Simulation summary

At the r²SCAN ΔSCF on r²SCAN+rVV10 geometries level, a surface Hf atom (bonded to 6 O; 3.3 Å below the surface's top heavy atom; one of 4 alike) of a-HfO2 functionalized with OH at 6.7 groups/nm² (remark: its lab check passed, but had no case like this; one small patch, and a learned potential made the glass; its calibration, in a metal, may not carry over; less sure for a transition metal in a compound) shows a Hf 4f7/2 CEBE (vs. vacuum, calibrated to one measured line) of 20.79 eV.